{"compound": "orthorhombic GaIr₂B", "space_group": "Cmcm", "method": "r²SCAN", "N(E) within ~0.2 eV of EF [states/eV per atom]": 0.266}
{"compound": "Pb4HgTe5", "space_group": "I4/mmm", "system": "+2% biaxial strain in the (001) plane", "method": "GGA-PBEsol", "remark": "doubtful: the average over energy may be far from the value at the Fermi level itself, and can even change the other way", "N(E) within ~0.2 eV of EF [states/eV per atom]": 0.193}
{"compound": "orthorhombic CoCr", "space_group": "Pnma", "system": "at 20 GPa", "method": "SOGGA11", "N(E) within ~0.2 eV of EF [states/eV per atom]": 1.206}
{"compound": "Cu3AsSe4", "space_group": "P-43m", "method": "LDA", "N(E) within ~0.2 eV of EF [states/eV per atom]": 0.383}
{"compound": "rhombohedral In₄AgPt₂", "space_group": "R-3m", "method": "HISS", "N(E) within ~0.2 eV of EF [states/eV per atom]": 0.319}
{"compound": "tetragonal Pt₄Ir₃Mo", "space_group": "I4/mmm", "system": "on the lattice of MoCo3Pt4", "method": "LAK", "N(E) within ~0.2 eV of EF [states/eV per atom]": 1.069}
{"compound": "tetragonal Zn₄Sr₂GeSi₃", "space_group": "P-4m2", "system": "-1% biaxial strain in the (001) plane", "method": "PBEsol+D3", "N(E) within ~0.2 eV of EF [states/eV per atom]": 0.189}
{"compound": "cubic RhV₄Nb", "space_group": "F-43m", "system": "-3% uniaxial strain along [001]", "method": "HSE", "N(E) within ~0.2 eV of EF [states/eV per atom]": 0.812, "strain-induced change in total energy [meV/atom]": 6.945, "uniaxial tensile stress (negative in compression) [GPa]": -5.169}
{"compound": "orthorhombic Sn₃SiO", "space_group": "Cmcm", "method": "SCAN+rVV10", "N(E) within ~0.2 eV of EF [states/eV per atom]": 0.332}
{"compound": "orthorhombic GaRe₅", "space_group": "Cmmm", "method": "GGA-PBEsol", "N(E) within ~0.2 eV of EF [states/eV per atom]": 0.950, "Voigt–Reuss–Hill shear modulus [GPa]": 78.87, "E_VRH [GPa]": 218.8, "isotropic Poisson ratio (VRH)": 0.387, "longitudinal sound velocity vl (polycrystalline) [km s⁻¹]": 4.737, "shear sound speed (polycrystalline) [km s⁻¹]": 2.033}
{"compound": "trigonal ZrHf₂S₄Te₂", "space_group": "P3m1", "method": "r2SCAN+D3(BJ)", "N(E) within ~0.2 eV of EF [states/eV per atom]": 0.197}
{"compound": "hexagonal VZrS₂Se₂", "space_group": "P-6m2", "method": "LDA", "N(E) within ~0.2 eV of EF [states/eV per atom]": 0.522, "spin polarization around the Fermi energy [%]": -48.93, "maximum spin magnetic moment on a single atom [Bohr magnetons]": 0.580}
{"compound": "tetragonal NbMoHf", "space_group": "P4/nmm", "method": "SCAN+rVV10", "N(E) within ~0.2 eV of EF [states/eV per atom]": 1.158}
{"compound": "Ti2NbMn3", "space_group": "P4/mmm", "system": "-1.5% uniaxial strain along [001]", "method": "LDA", "N(E) within ~0.2 eV of EF [states/eV per atom]": 0.831, "strain-induced change in total energy [meV/atom]": 3.318, "uniaxial tensile stress (negative in compression) [GPa]": -5.350}
{"compound": "LaAuGa6", "space_group": "P4/mmm", "system": "+1.5% biaxial strain in the (001) plane", "method": "r²SCAN", "N(E) within ~0.2 eV of EF [states/eV per atom]": 0.254, "strain-induced change in total energy [meV/atom]": 3.873, "mean in-plane stress (negative in compression) [GPa]": 1.969}
{"compound": "hexagonal Al₃Zn₂NiY₃", "space_group": "P-62m", "system": "-1% uniaxial strain along [0001]", "method": "LDA", "N(E) within ~0.2 eV of EF [states/eV per atom]": 0.684}
{"compound": "hexagonal Zn₃Ga₂RuSc₃", "space_group": "P-62m", "method": "GGA-PBEsol", "N(E) within ~0.2 eV of EF [states/eV per atom]": 0.888, "Voigt–Reuss–Hill shear modulus [GPa]": 34.75, "E_VRH [GPa]": 93.29, "c11 [GPa]": 131.9, "c12 [GPa]": 74.99, "c13 [GPa]": 85.39}
{"compound": "tetragonal PdPtCo₆", "space_group": "P4/mmm", "system": "+1.2% uniaxial strain along [110]", "method": "r2SCAN-L", "N(E) within ~0.2 eV of EF [states/eV per atom]": 1.005, "spin polarization around the Fermi energy [%]": -72.14, "maximum spin magnetic moment on a single atom [Bohr magnetons]": 1.850}
{"compound": "ZrSnSe2Te2", "space_group": "P2/m", "method": "optB88-vdW", "N(E) within ~0.2 eV of EF [states/eV per atom]": 0.451}
{"compound": "orthorhombic Pb₄Au₃SrBaAs", "space_group": "Pmm2", "method": "GGA-PBEsol", "N(E) within ~0.2 eV of EF [states/eV per atom]": 0.472}
{"compound": "hexagonal RuNbSi", "space_group": "P-62m", "system": "on the lattice of HfRuSi", "method": "r²SCAN", "N(E) within ~0.2 eV of EF [states/eV per atom]": 0.917}
{"compound": "fcc Cu", "system": "-1.5% uniaxial strain along [001]", "method": "GGA-PBEsol", "N(E) within ~0.2 eV of EF [states/eV per atom]": 0.298, "mean magnitude of the group velocity on the Fermi surface [10⁵ m/s]": 10.92, "strain-induced change in total energy [meV/atom]": 0.736, "uniaxial tensile stress (negative in compression) [GPa]": -1.294}
{"compound": "MnPtNiSn", "space_group": "F-43m", "system": "at 4 GPa", "method": "r²SCAN", "N(E) within ~0.2 eV of EF [states/eV per atom]": 0.447, "mean magnitude of the group velocity on the Fermi surface [10⁵ m/s]": 6.662, "spin polarization around the Fermi energy [%]": -17.27, "maximum spin magnetic moment on a single atom [Bohr magnetons]": 3.953}
{"compound": "trigonal GeC", "space_group": "P3m1", "system": "on the lattice of SiC", "method": "GGA-PBEsol", "N(E) within ~0.2 eV of EF [states/eV per atom]": 0.252}